First-principles data

formula	space group	case	functional	remark	result
SiC	P63mc	V on Si's site at the C core of the basal 90° Shockley partial, 4H polytype, Burgers vector 1/3⟨1-100⟩, line along ⟨11-20⟩, glide plane (0001), core structure: glide set, with the single-period reconstruction, one defect per 12.3 Å of line	r2SCAN	this method missed its lab check in Si	dislocation binding energy for a Fermi level 0.51 eV above the valence band maximum, positive if attractive 1.15 eV; dislocation binding energy for a Fermi level 2.07 eV above the valence band maximum, positive if attractive 1.14 eV
silicon	Fd-3m, No. 227	W interstitial at the perfect screw (0°) dislocation, Burgers vector 1/2⟨110⟩, line along ⟨110⟩, core structure: glide set, reconstructed with a double period, one defect per 15.4 Å of line	r2SCAN	this method missed its lab check	dislocation binding energy for a Fermi level 0.21 eV above the valence band maximum, positive if attractive 0.92 eV; dislocation binding energy for a Fermi level 0.57 eV above the valence band maximum, positive if attractive 0.92 eV
gallium arsenide	F-43m, No. 216	Ti_Ga substitutional defect at a 90° Shockley partial with As core, Burgers vector 1/6⟨112⟩, line along ⟨110⟩, glide plane (111), core structure: glide set, with the double-period reconstruction, one defect per 16.0 Å of line	r2SCAN	this method missed its lab check in Si; includes the potential of a charged line, which depends on the cell	dislocation binding energy for a Fermi level 0.2 eV above the valence band maximum, positive if attractive 0.59 eV; dislocation binding energy for a Fermi level 0.82 eV above the valence band maximum, positive if attractive 1.50 eV
indium phosphide	F-43m, No. 216	Si substituting for In at the P core of the Lomer edge dislocation, Burgers vector 1/2⟨110⟩, line along ⟨110⟩, glide plane (001), core structure: 5/7 ring, one defect per 16.7 Å of line	dielectric-dependent r2SCAN hybrid on r2SCAN geometries	the same calculation in r2SCAN missed its lab check in Si; includes the potential of a charged line, which depends on the cell; the crystal between the cell's cores is strongly sheared	dislocation binding energy of the defect with charge +1, positive if attractive 0.84 eV
gallium antimonide	F-43m, No. 216	Zn_Ga substitutional defect at a 90° Shockley partial with Sb core, Burgers vector 1/6⟨112⟩, line along ⟨110⟩, glide plane (111), core structure: glide set, with the double-period reconstruction, one defect per 17.3 Å of line	r2SCAN	this method missed its lab check in Si; includes the potential of a charged line, which depends on the cell	dislocation binding energy of the defect with charge -1, positive if attractive 0.40 eV
germanium	Fd-3m, No. 227	cobalt interstitial at the 90° Shockley partial, Burgers vector 1/6⟨112⟩, line along ⟨110⟩, glide plane (111), core structure: glide set, with the double-period reconstruction, one defect per 16.1 Å of line	r2SCAN	this method missed its lab check in Si	defect–dislocation interaction energy at E<sub>F</sub> = E<sub>g</sub>/2 above the VBM, attraction counted as positive, charge -1 at the core and +1 in bulk 0.43 eV; dislocation binding energy of the defect with charge +1, positive if attractive 0.38 eV; dislocation binding energy of the defect with charge 0, positive if attractive 0.81 eV
gallium phosphide	F-43m, No. 216	Ni interstitial at the Ga-core 90° Shockley partial dislocation, Burgers vector 1/6⟨112⟩, line along ⟨110⟩, glide plane (111), core structure: glide set, with the double-period reconstruction, one defect per 15.4 Å of line	r2SCAN	this method missed its lab check in Si; includes the potential of a charged line, which depends on the cell	dislocation binding energy for a Fermi level 0.45 eV above the valence band maximum, positive if attractive 1.38 eV; dislocation binding energy for a Fermi level 1.27 eV above the valence band maximum, positive if attractive 0.58 eV